DFT results

We ran r2SCAN on HSE06 geometries on Si-site Al next to Si-site Mg in 4H-SiC (space group P63mc) (4H polytype, charge 0, spin 3/2, on the hexagonal site of Si and the quasi-cubic site of Si, about Cs symmetry, nucleus: C with 3 Si at 1.85 Å and 1 Al at 1.99 Å, 3.03 Å from the atom with the most spin) (remark: in a test radical the isotropic part was over 25% off the all-electron value) and found that its isotropic ¹³C hyperfine coupling a is 6.92 MHz and its axial ¹³C hyperfine coupling b (A∥ = a + 2b) is 2.67 MHz.